{"compound": "MoW₂", "space_group": "Cmmm, no. 65", "system": "(010) facet, 9.5 Å thick film", "method": "r2SCAN meta-GGA", "remark": "doubtful", "DOS within ~0.2 eV of E_F [states/eV per atom]": 0.955}
{"compound": "Ge5SSe2Te2", "space_group": "Cm", "system": "(010) surface, 8.0 Å film", "method": "revTPSS", "EA [eV]": 4.21}
{"compound": "RuWO₄", "space_group": "P4̄2₁m, no. 113", "system": "(100) facet, 9.5 Å thick film", "method": "DFT (PBEsol)", "average distance from each atom to its closest neighbor [angstrom]": 1.888, "slab thickness d between the centres of the outermost atoms [angstrom]": 9.603, "shortest interatomic distance [angstrom]": 1.814}
{"compound": "NiPdGe₂", "space_group": "P2₁/m, no. 11", "method": "PET-OMat-S (machine-learned potential)", "remark": "without LO-TO splitting", "highest optical phonon frequency at Γ [cm-1]": 246}
{"compound": "ordered Ga₀.₅Al₀.₅As", "space_group": "Cm, no. 8", "system": "Si_As (site 2 of 6), 8.33% Si doping", "method": "DFT (PBEsol)", "computed largest energy gap near the Fermi level [eV]": 0.707, "computed energy of the lowest unoccupied state relative to the highest occupied state [eV]": 0.000}
{"compound": "NbZrHfTe₆", "system": "Br_Te (next to 1 Hf and 2 Zr) in a sheet, 1 out of 18", "method": "DFT (PBE)", "DOS within ~0.4 eV of E_F [states/eV per atom]": 0.508}
{"compound": "Ni₂RuSi₆", "space_group": "I4/mmm, no. 139", "system": "(100) facet, 5.8 Å thick film", "method": "DFT (PBE)", "γ_surf [J/m^2]": 1.34}
{"compound": "In5BN6", "space_group": "Cm", "system": "neutral In interstitial, 36-atom cell, from the pure elements", "method": "DFT (PBE)", "energy of formation [eV]": 3.66}
{"compound": "NbTaAsP", "space_group": "Imm2, no. 44", "system": "(010) facet, 6.9 Å thick film", "method": "PW91", "DOS within ~0.2 eV of E_F [states/eV per atom]": 0.530}
{"compound": "GeSiN2O", "space_group": "Cc", "method": "DFT (PBE)", "lattice parameter a [angstrom]": 9.211, "cell length b [angstrom]": 5.685, "lattice constant c [angstrom]": 5.032, "density [g/cc]": 3.649, "average distance from each atom to its closest neighbor [angstrom]": 1.708, "∠(a, c) of the conventional cell [degrees]": 90.72}
{"compound": "PtPdGeSi", "space_group": "P21/m", "system": "Sb substituting for Ge, 1 in 8", "method": "r2SCAN+rVV10", "DOS within ~0.4 eV of E_F [states/eV per atom]": 0.268}
{"compound": "TaGaSr₂O₆", "space_group": "I4/m, no. 87", "system": "(100) facet, 5.5 Å thick film", "method": "DFT (PBEsol)", "γ_surf [J/m^2]": 1.05}
{"compound": "Zn2CdO3", "space_group": "Cmc21", "method": "BLYP+D3(BJ)", "computed bandgap [eV]": 0.48}
{"compound": "Ni6Ge2P", "space_group": "P-62m", "method": "r2SCAN meta-GGA", "computed bandgap [eV]": 0.00}
{"compound": "AuBr", "system": "Te_Br in a sheet, 25% Te doping", "method": "r2SCAN meta-GGA", "remark": "doubtful: the cells may differ in a second way, such as a distortion that only some of them made, so their differences needn't come from the stated change", "electron work function [eV]": 5.48}
{"compound": "HfTi₃CN₃", "space_group": "R3m, no. 160", "system": "Ti_Hf (q = 0), supercell size: 32 atoms", "method": "DFT (PBE)", "mean radial displacement of the defect's first coordination shell (positive outward) [angstrom]": -0.030, "greatest distance moved by any host atom [angstrom]": 0.037}
{"compound": "Pb₃SSe₂", "space_group": "P3̄m1, no. 164", "system": "(112̄0) facet, 8.7 Å thick film", "method": "r2SCAN meta-GGA", "EA [eV]": 3.40}
{"compound": "ordered Ge₀.₃₇₅Si₀.₆₂₅", "space_group": "P3m1, no. 156", "system": "Sb_Si (site 1 of 5), -3% biaxial strain in the (0001) plane, 1/20 doping", "method": "DFT (PBE)", "lattice parameter a [angstrom]": 3.809, "lattice constant c [angstrom]": 13.18, "mean dopant-site bond length (CN = 4) [angstrom]": 2.579, "volume change per atom [%]": 0.988}
{"compound": "Be2Cr", "space_group": "P63/mmc", "method": "DFT-LDA", "remark": "doubtful: it includes the strain energy of another functional's geometry", "ΔH_f [eV/atom]": -0.19}
{"compound": "rocksalt LaS", "method": "PBEsol+D3(BJ)", "DOS within ~0.2 eV of E_F [states/eV per atom]": 0.526, "mean magnitude of the group velocity on the Fermi surface [10⁵ m/s]": 7.436}
{"compound": "MoTe₂", "space_group": "P2₁/m, no. 11", "system": "free-standing 2D crystal, 3 monolayers", "method": "DFT-LDA", "DOS within ~0.2 eV of E_F [states/eV per atom]": 0.341}
{"compound": "SnGeSeTe", "space_group": "Pmn2₁, no. 31", "method": "rev-vdW-DF2", "isotropic shear modulus μ (Hill approximation) [GPa]": 18.17, "isotropic Young's modulus in the Voigt–Reuss–Hill (VRH) scheme [GPa]": 44.74, "Poisson's ratio ν_H in the Hill approximation": 0.231}
{"compound": "GaInAsSb", "space_group": "P3m1, no. 156", "system": "(112̄0) facet, 6.6 Å thick film", "method": "DFT (PBE)", "γ_surf [J/m^2]": 0.41}
{"compound": "NiPt₂Co₄", "space_group": "C2/m, no. 12", "method": "EAM (force field)", "bulk modulus B_0 [GPa]": 191}